Relaxed structures from a DFT study of randomly placed S atoms on Ru sites in Ru (P63/mmc); 6.2 per 100 lattice sites

They can include metastable forms, forms that only their symmetry keeps from distorting, and reference structures, such as a clean host or a free molecule. Many lattices were held, and may come from another functional. Learned potentials proposed many of the starting structures, and made any amorphous part.

A periodic cell (180 Ru and 12 S atoms), relaxed in PBEsol with the lattice free:
192
Lattice="5.3807 -9.3333 -8.4859 10.7662 -0.0043 8.4936 -5.365 -9.3147 8.4753" pbc="T T T"
Ru 5.391 -10.84 -5.295
Ru 6.718 -8.579 -5.309
Ru 4.037 -8.55 -5.318
Ru 2.724 -12.437 -3.197
Ru 5.43 -12.424 -3.173
Ru 4.033 -10.103 -3.199
Ru 6.755 -10.142 -3.17
Ru 9.428 -10.122 -3.194
Ru 2.685 -7.761 -3.213
Ru 5.412 -7.78 -3.232
Ru 8.074 -7.75 -3.194
Ru 4 -5.483 -3.203
S 1.052 -8.755 -1.338
Ru 1.346 -13.187 -1.073
Ru 6.79 -13.248 -1.085
Ru 10.776 -10.927 -1.074
S 5.305 -10.477 -1.058
Ru 6.769 -8.566 -1.055
Ru 12.167 -8.578 -1.071
Ru 4.115 -8.484 -1.07
S 9.361 -8.178 -1.069
S 4.833 -6.224 -1.129
Ru 8.065 -6.18 -1.058
Ru 1.336 -3.86 -1.058
S 2.844 -14.982 -1.021
Ru 4.1 -13.049 -1.026
Ru 2.679 -10.863 -1.047
Ru 8.12 -10.902 -1.049
Ru 2.569 -6.232 -1.049
Ru 4.003 -3.841 -1.048
Ru 0.028 -17.097 1.045
Ru 4.037 -14.8 1.042
Ru 10.778 -12.506 1.049
Ru 6.684 -10.126 1.042
Ru 12.153 -10.105 1.029
Ru 10.79 -7.773 1.041
Ru 4.055 -5.454 1.041
Ru 5.389 -3.118 1.041
Ru 2.697 -17.113 1.093
Ru 1.36 -14.769 1.064
Ru 6.765 -14.809 1.069
S 5.513 -12.804 1.115
Ru 8.12 -12.463 1.058
Ru 0.029 -12.442 1.088
Ru 2.648 -12.397 1.081
Ru 1.349 -10.071 1.089
Ru 14.779 -10.12 1.059
Ru 4.014 -10.048 1.087
Ru 0.023 -7.788 1.1
Ru 2.714 -7.794 1.111
Ru 5.407 -7.774 1.097
Ru 8.045 -7.755 1.076
Ru 13.466 -7.773 1.065
Ru 9.435 -5.454 1.083
Ru 1.334 -5.429 1.101
Ru 6.798 -5.425 1.101
Ru -0.022 -3.091 1.05
Ru 2.684 -3.105 1.06
Ru 1.351 -0.776 1.063
S 9.485 -10.483 1.158
Ru -1.343 -13.21 3.148
Ru 4.061 -17.894 3.2
Ru 5.387 -15.552 3.19
Ru 8.093 -15.553 3.189
Ru 0.015 -15.535 3.176
Ru 2.709 -15.545 3.157
Ru 1.337 -13.214 3.194
Ru 4.063 -13.2 3.17
Ru 6.751 -13.224 3.194
Ru 9.464 -13.236 3.183
Ru 12.117 -13.235 3.16
Ru 0.005 -10.894 3.182
Ru 2.702 -10.866 3.172
Ru 5.387 -10.875 3.2
Ru 8.067 -10.881 3.166
Ru 10.778 -10.903 3.156
Ru 13.463 -10.873 3.164
Ru 6.748 -8.556 3.191
Ru 12.127 -8.587 3.16
Ru -1.33 -8.539 3.166
Ru 1.356 -8.535 3.18
Ru 4.058 -8.537 3.211
Ru 9.407 -8.544 3.165
Ru 0.004 -6.242 3.185
Ru 2.696 -6.226 3.184
Ru 5.386 -6.236 3.166
Ru 8.133 -6.247 3.195
Ru 10.774 -6.232 3.184
Ru 13.443 -6.231 3.177
S 6.339 -4.021 3.212
Ru 1.355 -3.883 3.175
Ru 3.969 -3.905 3.188
Ru 9.477 -3.889 3.185
Ru 2.689 -1.561 3.184
Ru 5.374 -1.514 3.179
S -1.163 -4.08 3.593
Ru 10.75 -7.79 5.224
Ru 5.402 -17.119 5.302
Ru 8.098 -17.106 5.286
Ru 1.382 -14.829 5.278
Ru 4.062 -14.756 5.294
Ru 6.751 -14.775 5.299
Ru 9.434 -14.779 5.297
Ru 12.112 -14.787 5.28
Ru -2.698 -12.439 5.275
Ru 2.769 -12.434 5.279
Ru 5.414 -12.433 5.286
Ru 8.098 -12.444 5.298
Ru 10.782 -12.447 5.301
Ru -1.38 -10.077 5.281
Ru 1.382 -10.073 5.296
Ru 4.056 -10.104 5.315
Ru 6.742 -10.11 5.295
Ru 9.425 -10.118 5.261
Ru 12.119 -10.139 5.265
Ru -2.67 -7.82 5.265
Ru 0.006 -7.792 5.314
Ru 2.707 -7.779 5.293
Ru 5.407 -7.775 5.293
Ru 8.097 -7.788 5.298
Ru 1.353 -5.455 5.289
Ru 4.053 -5.457 5.313
Ru 9.435 -5.452 5.277
Ru 12.096 -5.468 5.28
Ru 6.752 -5.437 5.303
Ru 2.7 -3.116 5.312
Ru 5.394 -3.12 5.275
Ru 8.096 -3.105 5.295
Ru 10.791 -3.113 5.3
Ru 6.744 -0.797 5.295
S 0.413 -12.262 5.427
Ru -1.37 -5.508 5.402
Ru 9.416 -17.877 7.411
Ru 10.737 -15.567 7.432
Ru 5.39 -15.499 7.408
Ru 8.113 -15.545 7.411
Ru 1.397 -13.188 7.45
Ru 4.072 -13.193 7.435
Ru 6.757 -13.216 7.407
Ru 9.448 -13.215 7.414
Ru -2.681 -10.889 7.402
Ru -0.012 -10.864 7.414
Ru 2.696 -10.908 7.425
Ru 5.412 -10.89 7.414
Ru 8.103 -10.876 7.418
Ru 10.768 -10.91 7.432
Ru -1.334 -8.568 7.435
Ru 6.746 -8.564 7.418
Ru 9.404 -8.576 7.408
Ru -4.02 -8.548 7.409
Ru 1.367 -8.545 7.407
Ru 4.066 -8.537 7.422
Ru 0.089 -6.243 7.43
Ru 2.683 -6.21 7.416
Ru 5.429 -6.226 7.413
Ru 8.046 -6.24 7.421
Ru 4.066 -3.895 7.409
Ru 6.744 -3.876 7.389
Ru 9.409 -3.848 7.422
Ru 8.088 -1.571 7.411
Ru 10.784 -1.523 7.44
S 10.739 -5.839 7.654
S 3.71 -9.873 9.391
Ru 6.734 -14.771 9.536
Ru 9.438 -14.763 9.538
Ru 5.439 -12.451 9.535
Ru 8.098 -12.443 9.538
Ru -1.338 -10.101 9.546
Ru 0.005 -7.778 9.543
Ru 8.1 -7.785 9.529
Ru 2.688 -7.744 9.545
Ru 4.055 -5.462 9.528
Ru 6.746 -5.463 9.549
Ru 9.398 -5.423 9.532
Ru 8.083 -3.104 9.527
Ru 2.733 -12.48 9.557
Ru 1.318 -10.106 9.555
Ru 6.771 -10.116 9.557
Ru 9.415 -10.116 9.556
Ru 5.445 -7.753 9.559
Ru 6.736 -13.219 11.648
Ru 2.75 -10.863 11.631
Ru 5.421 -10.888 11.679
Ru 8.103 -10.903 11.673
Ru 1.368 -8.55 11.677
Ru 4.061 -8.581 11.665
Ru 6.759 -8.546 11.651
Ru 8.061 -6.253 11.693
Ru 5.396 -6.227 11.673
Ru 4.062 -10.105 13.761
Ru 6.745 -10.1 13.775
Ru 5.41 -7.774 13.789

A periodic cell (180 Ru and 12 S atoms), relaxed in PBEsol with the lattice free:
192
Lattice="-8.0867 9.3462 -4.2578 -2.6845 4.6529 12.7082 10.7585 9.3244 -0.0024" pbc="T T T"
Ru -6.728 8.571 -3.216
Ru -5.385 10.89 -3.208
Ru -2.704 10.888 -3.198
Ru -4.044 13.217 -3.192
Ru -1.364 13.226 -3.202
Ru -0.025 15.549 -3.193
Ru 2.631 15.629 -3.195
Ru 1.277 17.92 -3.232
S 2.587 17.492 -1.333
Ru -1.308 5.445 -1.082
Ru 1.365 5.453 -1.059
Ru -5.328 7.72 -1.072
Ru -0.025 7.735 -1.089
Ru 2.723 7.699 -1.058
Ru -2.704 7.821 -1.084
Ru 6.73 10.047 -1.052
Ru -6.707 10.11 -1.081
Ru -4.057 10.119 -1.082
Ru -1.39 10.079 -1.075
Ru -5.413 12.427 -1.101
Ru -2.691 12.432 -1.064
Ru 8.09 12.359 -1.118
Ru -0.031 12.524 -1.062
Ru 2.675 12.462 -1.084
Ru 5.349 12.458 -1.067
Ru 4.032 14.741 -1.104
Ru -1.365 14.75 -1.069
Ru 1.333 14.75 -1.053
Ru -0.07 17.087 -1.082
S 0.974 9.919 -0.952
S 4.171 10.517 -1.042
S -3.642 5.173 -0.921
Ru 0.007 1.549 1.049
Ru -1.342 3.88 1.05
Ru -2.655 6.227 1.044
Ru -1.349 8.536 1.047
Ru 1.366 8.548 1.044
Ru -6.783 8.568 1.044
Ru -4.008 8.575 1.043
Ru -8.077 10.867 1.036
Ru -5.411 10.866 1.034
Ru -2.713 10.858 1.038
Ru 8.063 10.879 1.034
Ru 6.733 13.149 1.037
Ru -6.747 13.219 1.017
Ru -4.087 13.236 1.003
Ru 1.346 13.208 1.043
Ru -2.696 15.545 1.045
Ru -0.013 15.547 1.036
S 4.934 15.746 1.015
Ru -1.379 17.895 1.038
Ru 1.346 3.874 1.052
Ru -0.005 6.202 1.072
Ru 2.689 6.207 1.055
Ru 5.382 6.198 1.081
Ru 4.025 8.53 1.082
Ru 6.709 8.534 1.052
Ru -0.013 10.895 1.065
Ru 2.705 10.901 1.088
Ru 5.379 10.868 1.064
Ru -1.366 13.21 1.067
Ru 4.017 13.183 1.073
Ru 2.612 15.545 1.071
Ru 1.323 17.868 1.07
S -3.634 5.193 2.965
S -3.197 12.376 2.958
S -8.164 12.886 3.047
Ru 1.359 10.095 3.142
Ru 0.002 3.094 3.187
Ru -1.302 5.43 3.186
Ru 1.358 5.424 3.164
Ru 4.029 5.444 3.168
Ru -5.407 7.817 3.161
Ru -2.692 7.821 3.176
Ru 0.004 7.776 3.18
Ru 2.692 7.76 3.17
Ru 5.398 7.764 3.174
Ru -6.714 10.035 3.185
Ru -1.311 10.017 3.176
Ru -4.051 10.1 3.172
Ru 4.038 10.109 3.17
Ru 6.734 10.095 3.195
Ru 9.388 10.121 3.177
Ru -5.475 12.404 3.161
Ru 0.022 12.438 3.17
Ru 2.655 12.424 3.176
Ru 5.328 12.381 3.183
Ru 8.097 12.383 3.183
Ru -4.055 14.82 3.158
Ru -1.333 14.794 3.162
Ru 1.347 14.757 3.187
Ru 3.999 14.791 3.187
Ru -2.701 17.095 3.171
Ru -0.012 17.1 3.155
Ru 2.666 17.102 3.161
Ru 1.312 19.406 3.181
S -0.386 11.101 5.064
S 4.391 13.489 5.111
Ru -9.403 13.197 5.232
Ru -1.356 3.872 5.319
Ru 0.026 6.216 5.29
Ru 2.672 6.23 5.283
Ru -2.712 6.254 5.301
Ru -1.341 8.486 5.301
Ru 1.377 8.549 5.294
Ru 4.038 8.523 5.291
Ru -4.041 8.552 5.299
Ru 5.371 10.806 5.312
Ru -8.073 10.863 5.287
Ru -5.398 10.884 5.299
Ru -2.724 10.889 5.316
Ru 2.686 10.861 5.314
Ru 8.075 10.864 5.311
Ru -6.734 13.206 5.314
Ru -4.006 13.207 5.273
Ru 1.391 13.23 5.331
Ru 6.754 13.216 5.311
Ru -1.318 13.273 5.343
Ru -2.686 15.532 5.278
Ru -0.007 15.549 5.292
Ru -5.385 15.552 5.284
Ru 2.609 15.58 5.293
Ru 5.41 15.614 5.308
Ru -4.047 17.877 5.286
Ru -1.345 17.871 5.302
Ru 1.35 17.863 5.32
Ru 4.022 17.873 5.315
Ru -0.016 20.222 5.282
Ru 3.997 14.677 7.292
Ru -1.363 5.502 7.417
Ru 1.368 5.452 7.421
Ru 2.709 7.744 7.433
Ru -5.399 7.758 7.435
Ru -2.697 7.78 7.403
Ru 0.016 7.783 7.413
Ru -6.732 10.106 7.428
Ru -4.035 10.112 7.395
Ru -1.313 10.095 7.401
Ru 4.033 10.08 7.413
Ru 6.733 10.072 7.436
Ru -8.077 12.425 7.372
Ru -5.378 12.445 7.392
Ru -2.677 12.444 7.399
Ru 0.009 12.404 7.428
Ru 2.684 12.382 7.436
Ru 5.377 12.412 7.43
Ru 8.008 12.399 7.42
Ru -6.73 14.776 7.397
Ru -4.032 14.765 7.391
Ru -1.338 14.779 7.438
Ru 1.35 14.761 7.44
Ru 6.702 14.754 7.412
Ru -5.383 17.092 7.407
Ru -2.703 17.094 7.394
Ru 0.013 17.09 7.438
Ru 2.701 17.097 7.408
Ru -1.354 19.431 7.401
Ru 1.337 19.44 7.405
Ru -0.008 21.773 7.395
Ru 1.356 10.072 7.451
Ru -2.631 6.215 9.542
Ru 0.026 6.203 9.545
Ru 1.362 8.532 9.543
Ru -4.027 8.588 9.504
Ru -1.332 8.554 9.531
Ru 5.386 10.847 9.539
Ru -8.019 10.932 9.497
Ru -5.376 10.899 9.472
Ru -2.67 10.871 9.504
Ru 0.01 10.859 9.501
Ru 2.711 10.865 9.535
Ru 6.716 13.147 9.535
Ru -6.75 13.202 9.522
Ru -4.022 13.213 9.497
Ru -1.314 13.228 9.53
Ru 1.344 13.185 9.512
Ru 4.011 13.178 9.5
Ru 0.033 15.456 9.525
Ru 2.766 15.485 9.491
Ru -2.68 15.554 9.519
S 5.792 15.699 9.473
Ru -1.385 17.865 9.51
S 0.985 18.217 9.501
Ru 3.99 17.944 9.555
Ru -1.321 5.421 11.642
Ru 0.012 7.751 11.638
Ru 4.026 10.095 11.65
Ru 5.364 12.413 11.634
Ru 6.708 14.733 11.636
Ru -2.675 7.759 11.659
Ru 1.337 10.095 11.651
Ru 2.699 12.381 11.652

A periodic cell (180 Ru and 12 S atoms), relaxed in PBEsol with the lattice free:
192
Lattice="1.3382 -2.3419 12.7201 -12.1236 -7.0015 0.0129 6.734 -11.6591 -4.2354" pbc="T T T"
Ru -5.368 -17.075 -3.166
Ru -2.684 -17.098 -3.168
Ru -4.03 -14.76 -3.168
Ru -1.337 -14.768 -3.172
Ru 1.323 -14.803 -3.201
Ru 5.447 -12.395 -3.201
Ru 4.068 -10.065 -3.188
Ru -0.025 -12.403 -3.146
S 2.551 -12.841 -2.849
Ru -2.675 -15.547 -1.055
Ru -0.004 -15.546 -1.054
Ru -6.714 -13.211 -1.069
Ru -4.042 -13.189 -1.09
Ru 4.087 -13.154 -1.083
Ru -8.078 -10.866 -1.089
Ru -5.386 -10.875 -1.055
Ru -2.693 -10.866 -1.058
Ru 2.704 -10.875 -1.064
Ru 5.384 -10.871 -1.078
Ru -6.735 -8.553 -1.061
Ru -4.042 -8.547 -1.061
Ru -1.348 -8.534 -1.056
Ru 1.356 -8.53 -1.068
Ru 4.061 -8.526 -1.06
Ru -2.696 -6.213 -1.061
Ru -0.008 -6.205 -1.081
Ru 2.712 -6.217 -1.051
Ru 1.358 -3.88 -1.09
Ru -4.027 -17.866 -1.035
Ru -5.356 -15.519 -1.027
Ru -1.354 -13.193 -1.033
Ru 1.292 -13.139 -0.969
Ru 0.028 -10.868 -1.05
S -3.966 -15.236 1.008
Ru -2.82 -12.426 1.043
S -8.446 -12.185 0.992
Ru -4.027 -10.087 1.042
Ru -1.374 -10.063 1.036
Ru 1.416 -10.041 1.043
Ru 0.002 -7.764 1.05
Ru -6.748 -5.446 1.045
Ru -1.365 -5.431 1.023
Ru 1.298 -5.437 1.046
Ru -2.681 -3.091 0.995
Ru 0.004 -3.085 1.046
Ru -5.435 -17.111 1.091
Ru -2.625 -17.147 1.136
Ru -1.278 -14.806 1.068
Ru 1.362 -14.798 1.067
Ru -6.783 -14.723 1.066
Ru -5.421 -12.427 1.066
Ru 2.759 -12.439 1.055
Ru 5.384 -12.436 1.078
S -0.486 -12.271 1.125
Ru -9.456 -10.064 1.059
Ru -6.699 -10.092 1.062
Ru 4.051 -10.1 1.062
Ru -10.795 -7.753 1.078
Ru -8.082 -7.781 1.062
Ru -5.412 -7.792 1.056
Ru -2.692 -7.768 1.071
Ru 2.697 -7.842 1.066
Ru -4.019 -5.423 1.069
S -1.294 -3.476 3.013
Ru -5.385 -15.472 3.136
Ru 0.086 -10.907 3.12
Ru 0.013 -6.225 3.112
S -1.746 -18.158 3.15
Ru -4.107 -17.859 3.246
Ru 2.702 -15.561 3.169
Ru 0.03 -15.493 3.189
Ru -2.725 -15.434 3.164
Ru 1.373 -13.252 3.222
Ru -6.732 -13.208 3.238
Ru -4.072 -13.206 3.221
Ru -1.296 -13.243 3.164
Ru 4.046 -13.225 3.186
Ru 6.732 -13.221 3.2
Ru -8.102 -10.882 3.193
Ru -5.436 -10.88 3.185
Ru 2.68 -10.891 3.172
Ru 5.372 -10.879 3.187
Ru -6.746 -8.568 3.187
Ru -9.437 -8.542 3.191
Ru -4.044 -8.493 3.17
Ru -1.33 -8.46 3.193
Ru 1.329 -8.52 3.17
Ru 4.063 -8.537 3.185
Ru -5.424 -6.295 3.162
Ru -8.083 -6.235 3.206
Ru -2.642 -6.25 3.195
Ru 2.704 -6.212 3.169
Ru 1.382 -3.904 3.169
Ru 0.028 -1.489 3.196
S -4.353 -4.229 3.29
S -3.011 -11.02 3.523
Ru -1.379 -10.19 5.23
Ru -4.011 -19.481 5.342
S -5.429 -17.557 5.286
Ru -2.577 -17.077 5.26
Ru 0.008 -17.098 5.325
Ru -6.787 -14.752 5.321
Ru -4.046 -14.764 5.292
Ru -1.336 -14.773 5.302
Ru 1.36 -14.781 5.328
Ru 4.024 -14.779 5.343
Ru -8.095 -12.451 5.276
Ru -2.699 -12.517 5.348
Ru 2.704 -12.453 5.306
Ru 5.36 -12.49 5.304
Ru -5.399 -12.438 5.345
Ru 0.013 -12.443 5.278
Ru 1.381 -10.151 5.283
Ru -9.455 -10.135 5.302
Ru -6.76 -10.116 5.32
Ru -4.079 -10.059 5.338
Ru 3.987 -10.084 5.285
S -0.048 -8.277 5.344
Ru -10.781 -7.768 5.322
Ru -8.071 -7.809 5.3
Ru -5.391 -7.786 5.324
Ru -2.775 -7.791 5.308
Ru 2.739 -7.742 5.298
Ru -6.696 -5.436 5.295
Ru -4.072 -5.449 5.316
Ru 1.365 -5.432 5.285
Ru -2.727 -3.067 5.332
Ru 0.008 -3.097 5.301
S -1.027 -5.278 5.561
Ru -4.026 -17.856 7.419
Ru -1.336 -17.878 7.411
Ru -5.369 -15.563 7.448
Ru -2.689 -15.564 7.413
Ru 0.012 -15.556 7.43
Ru 2.697 -15.539 7.415
S -6.312 -13.323 7.423
Ru -1.309 -13.223 7.432
Ru 1.362 -13.215 7.431
Ru 4.047 -13.227 7.427
Ru 6.731 -13.206 7.44
Ru -8.106 -10.875 7.435
Ru -2.687 -10.898 7.422
Ru -0.005 -10.894 7.404
Ru 2.714 -10.874 7.409
Ru 5.393 -10.857 7.424
Ru -5.401 -10.807 7.437
Ru -9.442 -8.632 7.434
Ru -1.358 -8.553 7.389
Ru 1.332 -8.553 7.419
Ru 4.002 -8.58 7.423
Ru -2.713 -6.233 7.44
Ru 2.655 -6.221 7.422
Ru -1.362 -3.866 7.44
Ru 1.337 -3.902 7.42
Ru -3.968 -13.234 7.453
Ru -6.706 -8.572 7.453
Ru -4.051 -8.56 7.463
Ru -5.369 -6.223 7.451
Ru 0.047 -6.218 7.482
Ru -5.388 -17.116 9.541
Ru -1.321 -14.776 9.535
Ru -8.097 -12.452 9.546
Ru -5.398 -12.449 9.524
Ru 0.005 -12.428 9.532
Ru 2.683 -12.422 9.539
Ru -1.353 -10.11 9.539
Ru 1.358 -10.128 9.539
Ru 4.042 -10.105 9.538
Ru -0.017 -7.788 9.533
Ru 2.695 -7.776 9.533
Ru -4.025 -5.441 9.544
Ru -1.36 -5.449 9.535
Ru -6.753 -14.788 9.583
Ru -4.045 -14.782 9.557
Ru -2.677 -12.448 9.553
Ru -9.442 -10.119 9.564
Ru -6.748 -10.121 9.556
Ru -4.037 -10.111 9.555
Ru -8.075 -7.786 9.576
Ru -5.389 -7.777 9.565
Ru -2.685 -7.782 9.556
Ru 1.344 -5.448 9.555
Ru 0 -3.119 9.563
Ru -1.351 -3.86 11.645
Ru 1.356 -3.886 11.648
Ru -8.095 -10.886 11.669
Ru -9.427 -8.554 11.683
Ru -6.737 -8.568 11.674
Ru -4.043 -8.558 11.674
Ru -5.39 -6.228 11.664
Ru -2.699 -6.225 11.669
Ru -0.004 -6.232 11.652
